Calculated properties

| Formula | Symmetry | Theory | Result |
|---|---|---|---|
| K2Li14Pb3O14 | Immm | r²SCAN | minimum Li–O interatomic distance 1.87 Å; minimum Pb–O interatomic distance 2.13 Å; minimum K–O interatomic distance 3.00 Å |
| HfTeS | C2/m | r²SCAN+rVV10 | mean atoms-in-molecules (AIM) basin volume for Hf 13.4 Å³; mean atoms-in-molecules (AIM) basin volume for Te 40.2 Å³; mean atoms-in-molecules (AIM) basin volume for S 29.8 Å³ |
| TlYTe2 | R-3m | r²SCAN+rVV10 | K/μ 1.65; P-wave velocity VP 3.13 km s⁻¹; transverse speed of sound 1.81 km s⁻¹; average speed of sound 2.01 km s⁻¹; Debye characteristic temperature 184 K; amorphous limit of the lattice thermal conductivity 0.36 W/(m K) |
| Y3RhIr2Zn3 | P-62m | r²SCAN | density of states at the Fermi level with spin-orbit coupling 0.44 per eV per atom; cohesive energy including spin-orbit coupling 4.58 eV atom⁻¹ |
| Ba3CaPu2O9 | P-3m1 | HSE | theoretical E_gap 3.0 eV |
| Nb2CrFe | P4/mmm | r²SCAN | absorption cross section per unit volume of a small sphere in water from 400 to 700 nm 9.4 μm²/μm³; absorption cross section per unit volume of a small sphere in water from 700 to 1350 nm 4.4 μm²/μm³ |
| Ca2Cu3ZnGa4 | P-4m2 | r²SCAN | absolute value of the nuclear quadrupole coupling constant of zinc 1.75 MHz; highest pure quadrupole resonance frequency of zinc 0.526 MHz |
| Ca8NiAu2 | C2/m | r²SCAN | volume per atom 32 A^3/atom |